Ba3CS (space group C2, no. 5)
functional: r²SCAN
density ρ: 3.75 g/cm³
E_hull (compound itself excluded from the hull): 12 meV/atom
cohesive energy of the solid: 4.34 eV/atom
density of states at the Fermi energy: 0.29 per eV per atom

Ti2MoFe4Sn (space group P4/mmm, no. 123)
functional: r²SCAN
density ρ: 7.93 g/cm³
E_hull (compound itself excluded from the hull): 158 meV/atom
cohesive energy of the solid: 4.64 eV/atom
density of states at the Fermi energy: 0.73 per eV per atom